DFT results

Crystal, Space group, System, Method, Remark, Result
zinc-blende GaP, F-43m, "W(Ga) defect, Δμ_i = 0 for all elements, relative to the elemental phases", rev-vdW-DF2 with HSE06 band edges, not checked against measurements, formation energy with the Fermi level at midgap 3.04 eV; thermodynamically stable charge state at E_F = E_VBM + E_g/2 0.00 e
"gallium zinc oxide (amorphous, 1 Ga per 5 Zn)", -, "Zn atom (bonded to 4 O; 3.93 Å from the defect) at interstitial H (charge -1; as a hydroxyl; nearest metals Zn at 2.5 Å, Zn at 2.5 Å, Zn at 2.6 Å, Zn at 2.6 Å and Zn at 3.1 Å)", LAK on r2SCAN geometries, "such values missed their lab check; a learned potential made the glass; metals trap two of the electrons, and in HSE06 such forms are almost never as stable as charge +1; includes a lasting rearrangement of the glass", zinc-67 quadrupolar coupling C_Q -18.5 MHz
isolated neutral Li–Cr diatomic system, -, "energy: CM frame, scattering: classical, potential: repulsive part, state: lowest found", scalar-relativistic Hartree-Fock, not checked against measurements, diffusion cross-section Q⁽¹⁾ at E = 100 eV 1.60 Å²; diffusion cross-section Q⁽¹⁾ at E = 300 eV 0.753 Å²; diffusion cross-section Q⁽¹⁾ at E = 1000 eV 0.298 Å²; diffusion cross-section Q⁽¹⁾ at E = 3000 eV 0.109 Å²
H2O2-induced Hf–N bond breaking without O–O dissociation at an oxidized hafnium nitride surface in water (cluster model: Hf(OH)3-NHHf(OH)3), -, "3 additional explicit water molecules, 1 M etchant, pathway in which the metal first binds the incoming group", ωB97M-V/SMD//B3LYP-D4, "this method missed its lab check; includes the metal's uptake of water; the metal may hold too few waters; forms with a further bridge, which can be much lower, were left out", "ΔG_RC relative to isolated reactants (T = 25 °C) -160.0 kJ/mol; first transition-state free energy with respect to infinitely separated reactants (hafnium–oxygen bond formation and hydrogen transfer, 25 °C) -98.3 kJ/mol; ΔG of the first intermediate (bond unbroken, new non-aqua ligand on the metal) vs. separated reactants at 25 °C -168.1 kJ/mol; relative Gibbs energy ΔG of INT2 (bond uncleaved, incoming non-water group bound to the metal, 25 °C, separated reactants as zero) -163.7 kJ/mol; Gibbs free energy change from the separated reactants to the product complex at 25 °C -237.4 kJ/mol"